Calculated properties

* SSc3Se3 (I4132), wavelength: 1000, thickness: 10: r2SCAN meta-GGA polarised reflectance contrast ΔR at 1000 nm 0 points